PbSn2ZnSeS3 (Cm, no. 8); PBEsol; mean atomic volume: 24.5 Å³ per atom